Computed values

We ran DFT (r2SCAN) on an O atom (bonded to 2 In and 1 Ga; 2.89 Å from the defect) at an O vacancy holding two H (charge 0; as two H on metals; the missing O was bonded to 1 In and 2 Ga; nearest metals Ga at 1.9 Å, Ga at 2.0 Å, In at 2.5 Å, In at 3.1 Å and In at 3.3 Å) in amorphous indium-gallium oxide (2:1 In:Ga) (remark: such values missed their lab check; a learned potential made the glass; the sign means little, as η is near 1) and found that its quadrupole coupling C_Q of ¹⁷O is 5.12 MHz and its field-gradient asymmetry η is 0.90.
We ran DFT (r2SCAN) on an O atom (bonded to 2 In and 2 Ga at 2.00 to 2.22 Å) in amorphous indium-gallium oxide (1:2 In:Ga) (no defects, quench #4) (remark: such values missed their lab check; a learned potential made the glass) and found that its quadrupole coupling C_Q of ¹⁷O is 1.70 MHz and its field-gradient asymmetry η is 0.53.
We ran DFT (r2SCAN) on an O atom (bonded to 2 Ga and 2 Zn; 3.32 Å from the defect) at an O vacancy holding two H (charge +2; as one H on metal and a hydroxyl; the missing O was bonded to 2 Ga and 1 Zn; nearest metals Ga at 1.5 Å, Zn at 2.4 Å, Ga at 2.5 Å, Zn at 3.1 Å and Zn at 3.3 Å) in amorphous Ga-Zn oxide (Ga:Zn = 1:1) (remark: such values missed their lab check; a learned potential made the glass) and found that its quadrupole coupling C_Q of ¹⁷O is 2.89 MHz and its field-gradient asymmetry η is 0.54.
When an O atom (bonded to 3 In and 1 Zn at 2.09 to 2.16 Å) in amorphous indium-zinc oxide (5:1 In:Zn) (no defects, quench #4) is calculated with HSE06 on r²SCAN geometries (remark: such values missed their lab check; a learned potential made the glass), the quadrupole coupling C_Q of ¹⁷O is -3.24 MHz.